First-principles data

amorphous oxide with a metal composition of In:Ga:Zn = 2:3:1, O atom (of a hydroxyl; neighbours Ga at 1.91 Å (which has 4 O), In at 2.25 Å (5 O), Zn at 2.45 Å (5 O); H at 0.982 Å; 0.98 Å from the defect) at interstitial H (charge +1; as a hydroxyl; nearest metals Ga at 2.5 Å, In at 2.7 Å, In at 2.9 Å, Zn at 3.1 Å and Ga at 3.1 Å), 1 eV smearing, energy calibration from the experimental ZnO peak position
functional: r²SCAN with a full core hole
remark: not checked against measurements; a learned potential made the glass
peak photoabsorption cross section in the single-peaked O K-edge spectrum: 1.50 Mb

nitrogen adatom on PF₃-precovered ruthenium (0001) (2.9 × 10¹⁴ PF₃ per cm²), slab area 1.02 × 10⁻¹⁴ cm² per cell
functional: rev-vdW-DF2
net QTAIM charge on the adsorbate: -0.84 e
work-function difference between the surface with and without the adsorbate: 0.03 eV
highest harmonic vibrational frequency of the adsorbate: 545 cm-1

a-In-Ga-O (cation ratio In:Ga = 2:1), Ga atom (bonded to 6 O; 3.55 Å from the defect) at an O vacancy (charge +2; the missing O was bonded to 2 In and 1 Ga; nearest metals In at 2.2 Å, In at 2.2 Å, Ga at 2.9 Å, In at 3.1 Å and Ga at 3.2 Å)
functional: HSE06 on r²SCAN geometries
remark: such values missed their lab check; a learned potential made the glass
⁷¹Ga NMR quadrupolar coupling parameter C_Q: 19.0 MHz

Si(100)-(2×1):H with one H bonded to each Si of every dimer, gain peak (mostly the antisymmetric deformation of CH3 bonded to C) in the infrared difference spectrum (after less before, reacting groups only, field normal to the surface, 20 cm-1 line width) of the step Si-H* + Ru(EtCp)(dmpd) → Si-Ru(EtCp)* + Hdmpd (dmpd = 2,4-dimethylpentadienyl), computational cell 1.2 nm² in area
functional: r²SCAN+rVV10
remark: not checked against measurements; the product may have lower forms
infrared intensity per cell of a single line as high as the gain peak: 1.2 km/mol

hexagonal ZrB₂ (P6/mmm, #191), tantalum diffusion by exchange with a vacancy, Zr-substitutional, in a pair with V_Zr, rich limits at Δμi = 0 or zero vacancy formation energy, whichever is reached first, without other compounds
functional: r²SCAN
remark: this method missed its lab check; may not be converged with the cell's size; diffusion in real samples may be far faster
Ea for diffusion, equilibrium cv, Zr-rich: 11.79 eV
Ea for diffusion, equilibrium cv, B-rich: 8.59 eV

F/AlN(0001) at θ = 0.75 F per surface Al, surface Al atom (bonded to 3 N and F; 1.8 Å below the adsorbate-free surface's top heavy atom) beside intact adsorbed HNMe2, surface concentration Γ = 1.00 nm⁻²
functional: r²SCAN+rVV10
remark: the slab has an unscreened polarization field; a bond of the surface opens
minimum bond distance r_min(Al–N): 1.86 Å
longest Al-N bond distance: 1.92 Å
interatomic distance between bonded Al and F atoms: 1.91 Å

tetragonal W₅Si₃ (I4/mcm, #140), O at a vacancy of W near W on Si's site, replacing one 8h Si atom
functional: PBEsol
remark: not checked against measurements; may not be converged with the cell's size
formation energy relative to that of off-center O on Si's site, at the 8h Si site: -0.49 eV

adsorbed SiCl₃OH splitting into adsorbed SiCl₃ and OH on tetragonal MoSi₂(110) with Mo/Si termination
functional: harmonic transition-state theory on RPBE//rev-vdW-DF2
base-10 logarithm of the forward reaction rate constant in s⁻¹ at 200 °C: 3.8
base-10 logarithm of the forward reaction rate constant in s⁻¹ at 300 °C: 5.3
base-10 logarithm of the forward reaction rate constant in s⁻¹ at 400 °C: 6.3
base-10 logarithm of the per-site reverse rate constant in s⁻¹ at 300 °C and unit coverages: 7.2
base-10 logarithm of the reactive sticking coefficient at 300 °C: -9.6

TiN (Fm-3m), cleavage through a sheet of P on N sites in the (100) plane, 2.79 P per nm² or 1 per 4 primitive cells of the plane, neutral cell, cut between atomic planes 2.12 Å apart, with Ti and N outermost on both sides
functional: r²SCAN+rVV10 on r²SCAN geometries
remark: not checked against measurements
change in rigid work of separation per P atom relative to the pure crystal: -1.28 eV
maximum traction under rigid separation (estimated at the r2SCAN peak-traction opening): 29.1 GPa
peak traction change Δσ_max/σ_max,0 relative to the pure crystal (estimated at the r²SCAN peak opening): -14.3 %

ordered Hf₀.₅Zr₀.₅O₂ (Pc, #7), Al(Zr)–N(O) pair, polar orthorhombic phase, Hf and Zr in alternate (001) planes, charge +3, spin 1/2, on the O site with 1 Hf and 2 Zr at a mean 2.11 Å, about C1 symmetry, nucleus: O with 1 N at 1.32 Å, 1 Zr at 2.17 Å and 1 Hf at 2.51 Å, 1.32 Å from the atom with the most spin
functional: PBEsol on HSE06 geometries
¹⁷O isotropic hyperfine coupling constant: -9.92 MHz
¹⁷O anisotropic hfi parameter (A∥ − a)/2: -39.3 MHz
¹⁷O CQ: -10.7 MHz
net unpaired spin inside the atomic Voronoi polyhedron: 0.231 electrons

diamond (C), Al(C)–Mg(C) pair, charge 0, spin 1/2, about Cs symmetry, nucleus: Mg with 9 C at 1.82 to 2.09 Å and 1 Al at 2.16 Å, part of the defect, 3.59 Å from the atom with the most spin
functional: PBEsol on HSE06 geometries
remark: the isotropic part lacks core polarization
²⁵Mg isotropic hyperfine coupling constant: 0.86 MHz
anisotropic ²⁵Mg hyperfine coupling constant b (A∥ = a + 2b): -0.85 MHz

monoclinic HfO₂(1̄11) surface, hydroxylated to 2.3 terminal OH nm⁻² and 2.3 bridging OH nm⁻², with 2.3 H₂O nm⁻², reaction O-H* + ZrCp(NMe2)3 → O-Zr(C5H5)(NMe2)2* + HNMe2 (first ligand exchange), slab model with a 1.31 nm² lateral cell
functional: r²SCAN+rVV10
Bader charge of the reacting H atom at the transition state: 0.63 e
Bader charge of the reacting Zr atom at the transition state: 2.31 e
Bader charge of the reacting N atom at the transition state: -1.25 e

a-In-Ga-O (cation ratio In:Ga = 1:5), O atom (bonded to 1 In and 2 Ga; 3.09 Å from the defect) at interstitial H (charge +1; as a hydroxyl; nearest metals Ga at 2.5 Å, Ga at 2.6 Å, In at 2.8 Å, Ga at 2.8 Å and Ga at 2.8 Å)
functional: HSE06 on r²SCAN geometries
remark: such values missed their lab check; a learned potential made the glass; includes a lasting rearrangement of the glass
¹⁷O QCC (C_Q): 6.24 MHz

sapphire (Al₂O₃), Irᵢ, charge +2, spin 1/2, about Ci symmetry, nucleus: O with 4 Al at 1.88 to 2.08 Å and 1 Ir at 2.22 Å, 2.22 Å from the atom with the most spin, mean of 2 alike
functional: HSE06
¹⁷O principal hyperfine coupling constant (smallest in magnitude): -89.5 MHz
principal component of A(¹⁷O) with the second-largest magnitude: -90.0 MHz
¹⁷O A-tensor eigenvalue of largest magnitude: -167 MHz
A_iso^core(¹⁷O): 20.3 MHz

amorphous oxide with a metal composition of In:Ga:Zn = 5:1:3, Zn atom (bonded to 4 O; 3.76 Å from the defect) at an O vacancy holding one H (charge +1; as H on metal; the missing O was bonded to 4 In; nearest metals In at 2.0 Å, In at 2.0 Å, In at 2.3 Å, In at 3.6 Å and In at 3.6 Å)
functional: r²SCAN
remark: not checked against measurements; a learned potential made the glass; without the cell's charged background, about 0.2 eV higher per unit of positive charge; with the core hole its sign may differ
initial-state Zn 1s core-level shift (CLS) from the mean Zn binding energy in the defect-free film: 0.17 eV
change in the atom's initial-state Zn 1s binding energy on introducing the defect: 0.02 eV

a-Hf₂Si₂O₅N₂, reaction Hf-O + HCl → Hf-Cl + H-O of one molecule with one Hf-O bond, one 2.24 Å Hf–O linkage selected for low TS energy, attack at the Hf center bearing 3 O and 2 N, leaving O carrying 1 Si and 2 Hf at 110° and 112° to the linkage
functional: r²SCAN+rVV10
remark: this method missed its lab check on reaction energies; a learned potential made the glass; other bonds change too; the search is unsure in glasses with a metal; the molecule falls apart with no barrier; the attacked bond doesn't fully break; includes a lasting rearrangement of the glass
Gibbs free energy of reaction at 25 °C with each gas at 1 bar: -0.04 eV
Gibbs free energy of reaction at 400 °C with each gas at 1 bar: 0.57 eV
Gibbs free energy of reaction at 900 °C with each gas at 1 bar: 1.35 eV

a 6-atom Pd cluster on Ag(111), lowest form found, unreacted with the surface
functional: r²SCAN+rVV10
remark: this method missed its lab check; rests on an intact structure that is metastable against reacting with the surface; this method wrongly makes the bulk metal magnetic
energy per atom above the bulk-metal reference: 0.78 eV

gaseous LaHEt2, name: diethylhydridolanthanum
functional: G0W0@ωB97X-D3(BJ)//ωB97X-D3(BJ)
remark: not checked against measurements
ionization energy of occupied level 7, counted from the highest, degenerate levels grouped: 19.5 eV
ionization energy of occupied level 8, counted from the highest, degenerate levels grouped: 23.4 eV
ionization energy of occupied level 9, counted from the highest, degenerate levels grouped: 25.2 eV

bixbyite In2O3 (Ia-3), Si on In's site next to Zn on In's site, charge 0, on the In site with 6 O at 2.13 to 2.23 Å
functional: r²SCAN
Bader partial charge q on one indium atom lying 4.6 Å from the defect center: 1.94 e
Bader partial charge q on one indium atom lying 5.7 Å from the defect center: 1.93 e

aqueous species CdBr(H₂O)₅⁺, octahedral coordination, spin singlet
functional: ωB97M-V/SMD//B3LYP-D4 with 12 explicit outer waters
net IAO charge on the outer-sphere waters: 0.31 e

Ir(C₂H₄)(acac) + HI → IrH(C₂H₄)(acac)I (gas phase, oxidative addition), acac: acetylacetonate
functional: ωB97M-V//ωB97X-D3(BJ)
remark: this method missed its lab check on transition metals' reaction enthalpies
enthalpy of reaction at 298 K: -224.2 kJ/mol
ΔG_rxn (100 °C, 1 bar): -167.2 kJ/mol
ΔG_rxn (200 °C, 1 bar): -151.7 kJ/mol
ΔG_rxn (300 °C, 1 bar): -136.2 kJ/mol
ΔG_rxn (400 °C, 1 bar): -120.8 kJ/mol

gas-phase dissociative ionization e⁻ + ScCl3(PMe3) → ScCl3 + PMe3⁺ + 2 e⁻
functional: ωB97M-V//ωB97X-D3(BJ)
remark: not checked against measurements
0 K thermochemical threshold energy: 9.34 eV

a-Ga-Zn-O (cation ratio Ga:Zn = 1:5), O atom (bonded to 4 Zn; 2.71 Å from the defect) at an O vacancy with one H 2.1 Å away (charge -1; as H on metal; the missing O was bonded to 1 Ga and 2 Zn; the metals nearest to the vacant site are Ga at 1.4 Å, Zn at 1.7 Å, Zn at 1.7 Å, Zn at 2.9 Å and Ga at 3.2 Å)
functional: HSE06 on r²SCAN geometries
remark: such values missed their lab check; a learned potential made the glass; metals trap two of the electrons, and in HSE06 such forms are almost never as stable as charge +1
¹⁷O QCC (C_Q): 1.53 MHz

SiO₂(101) surface in the α-cristobalite phase with a silanol number of 4.9 OH/nm² (single silanols), etch step (*O)3SiF + HF(g) → (*O)2SiF2 + *OH (HF breaking the Si-O back bond; biaxially strained by +2%), simulation box with 1.70 nm² in-plane area
functional: r²SCAN+rVV10
equilibrium length of the product's new Si-F bond: 1.58 Å
equilibrium length of the product's new O-H bond: 0.96 Å

diamond (Fd-3m) with Si on 0.781% of the C sites (1.4×10²¹ cm⁻³), periodic array of neutral dopants, at the undoped r2SCAN lattice, no spin-orbit coupling
functional: LAK on r²SCAN geometries
remark: not checked against measurements
impurity scattering potential for electrons (rms matrix element times cell volume) at q = 0.88 Å⁻¹ and 0.00 eV from the conduction band edge: 24 eV Å³

a-In-Zn-O (cation ratio In:Zn = 1:2), Zn atom (neighbours O at 1.97, 1.97 and 1.97 Å; H at 1.73 Å; nearest metal In at 3.00 Å; 1.73 Å from the defect) at an O vacancy with two H 4.3 Å away (charge 0; as two H on metals; the missing O was bonded to 4 In; the metals nearest to the vacant site are In at 2.2 Å, In at 2.7 Å, In at 2.7 Å, In at 2.9 Å and Zn at 3.0 Å)
functional: r²SCAN
remark: not checked against measurements; a learned potential made the glass; includes a lasting rearrangement of the glass; with the core hole its sign may differ
initial-state Zn 1s core-level shift (CLS) from the mean Zn binding energy in the defect-free film: 0.48 eV
change in the atom's initial-state Zn 1s binding energy on introducing the defect: -0.28 eV

a-HfO₂ on a-In₂O₃, In atom (bonded to 6 O at 2.09 to 2.21 Å; 3.2 Å from the defect's centre; 2.2 Å into the amorphous In2O3 from the interface) at an In vacancy with added 3 H (charge +2; 3.5 Å into the amorphous In2O3 from the interface) in a stack
functional: HSE06
remark: one small model of the interface; includes a wider rearrangement of the stack
ground-state IAO charge of In: 1.22 e

clean W(110), band of the bend of CH bonded to two C and W (mixed with the C-N stretch of NH bonded to C and two W; the 2nd highest in wavenumber of 7 such; 2 modes per cell) at the reacting site after the step aniline → NHPh* + H* (aniline dissociates at a bond to H), computational cell 1.1 nm² in area
functional: PBEsol
remark: such values missed their lab check in r2SCAN+rVV10; the product may have lower forms
harmonic vibrational frequency (intensity-weighted average): 1080 cm-1

interstitial H near the interface of HfO2 on Ge(001), 0.4 Å into the Ge from interface 2, the lower (001) face of Ge against HfO2, bonded to 1 O at charge +1, bonded to 1 O at charge -1
functional: HISS
remark: one site in one model; shallow levels aren't counted; its depth differs with its charge
single stable charge state over the full range of EF in the Ge gap: 1 e

Ga dangling bond back-bonded to three N atoms near the interface of SiO₂ on the polar faces of Al₀.₂₅Ga₀.₇₅N, 0.6 Å into the Al0.25Ga0.75N from interface 1, the metal face, (0001), of Al0.25Ga0.75N against SiO2, total charge 0, reaction: among the atoms of Ga• + H2O, a step that breaks Ga-O and O-H and forms Al-O, Ga-H, Ga-O and Ga-O
functional: HISS
remark: one path at one site in one model; a more direct path may be much lower; an end point may not be fully relaxed; may include a change elsewhere in the stack; more than one step, with one saddle converged; no saddle lies above both ends; not checked against measurements
ΔETS vs. DB⁰ + H₂O(g): 0.41 eV

a-In-Zn-O (cation ratio In:Zn = 2:1), O atom (bonded to 3 In; 3.01 Å from the defect) at an O vacancy (charge +2; the missing O was bonded to 3 In; nearest metals In at 2.0 Å, In at 2.3 Å, Zn at 3.3 Å, In at 3.3 Å and In at 3.6 Å)
functional: LAK on r²SCAN geometries
remark: such values missed their lab check; a learned potential made the glass; the structure isn't a minimum in HSE06; includes a lasting rearrangement of the glass
¹⁷O QCC (C_Q): 4.16 MHz

O vacancy with 2 N in place of 2 O beside it near the interface of SiO2 on the polar faces of GaN, 0.7 Å into amorphous SiO₂ from interface 1 (Ga face, (0001), of GaN)
functional: HISS
remark: one site in one model; the defect moves or rebonds away from this site; includes a wider rearrangement of the stack; not checked against measurements
passivation reaction energy (negative if exothermic) exchanging atoms with N₂ molecules and O₂ molecules at a Fermi level at mid-gap of GaN: 7.88 eV